Computed values

[vdW-DF-cx] Mg3ZnF8 (magnesium zinc fluoride) in Immm, no. 71 (remark: doubtful: it includes the strain energy of another functional's geometry): enthalpy of formation = -3.32 eV per atom
[PBE] ZrWGa6 intermetallic in C2/m, no. 12: enthalpy of formation = -0.20 eV per atom
[PET-OMAD-S (machine-learned potential)] ScInN2 (scandium indium nitride) in P3m1, no. 156: enthalpy of formation = -0.91 eV per atom
[r2SCAN] tin dioxide in I4/m, no. 87 (remark: doubtful: it includes the strain energy of another functional's geometry): enthalpy of formation = -1.84 eV per atom; vs experiment: SnO2 (tetragonal, P42/mnm): formation enthalpy = -577.6 kJ/mol (298.15 K)